Simulation summary

1. intermetallic V₅W₂Cr₂ [P1̄, #2]: DFT-r2SCAN ħω_p 4.07 eV, RMS Fermi velocity 3.12 ×10⁵ m/s, electrical resistivity times electron MFP 10.3 ×10⁻¹⁶ Ω m², min. plasma freq. 3.28 eV, maximum plasma energy ħω_p 4.56 eV, ρλ product along the best axis 8.77 ×10⁻¹⁶ Ω m²
2. intermetallic LaAu₅In [P4/nmm, #129]: DFT-r2SCAN ħω_p 4.62 eV, RMS Fermi velocity 6.21 ×10⁵ m/s, electrical resistivity times electron MFP 15.5 ×10⁻¹⁶ Ω m², min. plasma freq. 4.46 eV, maximum plasma energy ħω_p 4.69 eV, ρλ product along the best axis 15.2 ×10⁻¹⁶ Ω m²
3. intermetallic TaPtAl [I4mm, #107]: DFT-r2SCAN ħω_p 3.70 eV, RMS Fermi velocity 4.77 ×10⁵ m/s, electrical resistivity times electron MFP 20.5 ×10⁻¹⁶ Ω m², min. plasma freq. 3.68 eV, maximum plasma energy ħω_p 3.71 eV, ρλ product along the best axis 17.6 ×10⁻¹⁶ Ω m²
4. MgAg2Au [F-43m]: DFT-r2SCAN ħω_p 8.53 eV, RMS Fermi velocity 13.3 ×10⁵ m/s, electrical resistivity times electron MFP 9.09 ×10⁻¹⁶ Ω m²
5. GaN₂SiV₄ [P6̄m2, #187]: DFT-r2SCAN ħω_p 2.86 eV, RMS Fermi velocity 2.21 ×10⁵ m/s, electrical resistivity times electron MFP 14.7 ×10⁻¹⁶ Ω m², min. plasma freq. 1.49 eV, maximum plasma energy ħω_p 3.35 eV, ρλ product along the best axis 11.2 ×10⁻¹⁶ Ω m²
6. Nb2VW2Mo4 [C2/m]: DFT-r2SCAN ħω_p 6.87 eV, RMS Fermi velocity 7.62 ×10⁵ m/s, electrical resistivity times electron MFP 8.37 ×10⁻¹⁶ Ω m², min. plasma freq. 6.51 eV, maximum plasma energy ħω_p 7.27 eV, ρλ product along the best axis 7.63 ×10⁻¹⁶ Ω m²
7. Sc3TiGa4 [Pmma]: DFT-r2SCAN ħω_p 2.71 eV, RMS Fermi velocity 3.61 ×10⁵ m/s, electrical resistivity times electron MFP 30.2 ×10⁻¹⁶ Ω m², min. plasma freq. 2.39 eV, maximum plasma energy ħω_p 3.04 eV, ρλ product along the best axis 25.6 ×10⁻¹⁶ Ω m²
8. AsLa₄P₂Te [P2/m, #10]: r2SCAN+rVV10 ħω_p 3.25 eV, RMS Fermi velocity 6.74 ×10⁵ m/s, electrical resistivity times electron MFP 31.5 ×10⁻¹⁶ Ω m², min. plasma freq. 3.15 eV, maximum plasma energy ħω_p 3.39 eV, ρλ product along the best axis 29.5 ×10⁻¹⁶ Ω m²
9. iron selenide (Fe₃Se₄) [C2/m, #12]: DFT-r2SCAN ħω_p 2.59 eV, RMS Fermi velocity 3.59 ×10⁵ m/s, electrical resistivity times electron MFP 29.4 ×10⁻¹⁶ Ω m², min. plasma freq. 0.27 eV, maximum plasma energy ħω_p 3.26 eV, ρλ product along the best axis 19.6 ×10⁻¹⁶ Ω m²
10. La2Pd3Si5 [Ibam]: DFT-r2SCAN ħω_p 3.29 eV, RMS Fermi velocity 5.28 ×10⁵ m/s, electrical resistivity times electron MFP 25.5 ×10⁻¹⁶ Ω m², min. plasma freq. 2.44 eV, maximum plasma energy ħω_p 4.03 eV, ρλ product along the best axis 17.9 ×10⁻¹⁶ Ω m²
11. La₄SSe₃ [Cmmm, #65]: r2SCAN+rVV10 ħω_p 3.83 eV, RMS Fermi velocity 5.16 ×10⁵ m/s, electrical resistivity times electron MFP 18.8 ×10⁻¹⁶ Ω m², min. plasma freq. 3.34 eV, maximum plasma energy ħω_p 4.25 eV, ρλ product along the best axis 16.1 ×10⁻¹⁶ Ω m²
12. intermetallic Ca₂Rh₄ZnSn₃ [P4̄m2, #115]: DFT-r2SCAN ħω_p 3.87 eV, RMS Fermi velocity 5.23 ×10⁵ m/s, electrical resistivity times electron MFP 17.7 ×10⁻¹⁶ Ω m², min. plasma freq. 3.37 eV, maximum plasma energy ħω_p 4.10 eV, ρλ product along the best axis 15.7 ×10⁻¹⁶ Ω m²
13. As₂PTe₃Y₆ [C2/m, #12]: r2SCAN+rVV10 ħω_p 3.21 eV, RMS Fermi velocity 5.32 ×10⁵ m/s, electrical resistivity times electron MFP 26.9 ×10⁻¹⁶ Ω m², min. plasma freq. 2.38 eV, maximum plasma energy ħω_p 3.72 eV, ρλ product along the best axis 20.5 ×10⁻¹⁶ Ω m²
14. SrRu2AsP [I4mm]: DFT-r2SCAN ħω_p 3.59 eV, RMS Fermi velocity 5.38 ×10⁵ m/s, electrical resistivity times electron MFP 21.6 ×10⁻¹⁶ Ω m², min. plasma freq. 3.30 eV, maximum plasma energy ħω_p 3.72 eV, ρλ product along the best axis 20.6 ×10⁻¹⁶ Ω m²
15. intermetallic Hf₃Pd₃Al₂ [P6₃/mcm, #193]: DFT-r2SCAN ħω_p 2.72 eV, RMS Fermi velocity 3.19 ×10⁵ m/s, electrical resistivity times electron MFP 22.3 ×10⁻¹⁶ Ω m², min. plasma freq. 2.31 eV, maximum plasma energy ħω_p 3.39 eV, ρλ product along the best axis 14.7 ×10⁻¹⁶ Ω m²
16. cobalt gold fluoride (CoAu₂F₈) [C2/m, #12]: r2SCAN+U+rVV10 ħω_p 2.86 eV, RMS Fermi velocity 5.27 ×10⁵ m/s, electrical resistivity times electron MFP 36.8 ×10⁻¹⁶ Ω m², min. plasma freq. 0.29 eV, maximum plasma energy ħω_p 4.90 eV, ρλ product along the best axis 13.1 ×10⁻¹⁶ Ω m²